Vacancy-assisted Pt migration in cubic RhAl (Pm-3m) (replacing aluminum, with an aluminum-site vacancy as its partner) was studied in PBEsol on r2SCAN geometries (remark: not checked against measurements; an upper bound; activation energies built on it missed their lab check), where its migration barrier in all three dimensions equals 2.52 eV and its highest saddle-point energy for solute jumps, relative to the most stable solute–vacancy pair equals 1.47 eV. Within RPBE, diffusion of the interstitial O in bulk tetragonal MoSi2 (remark: the same calculation in r2SCAN missed its lab check) is found to have an E_mig of 0.82 eV.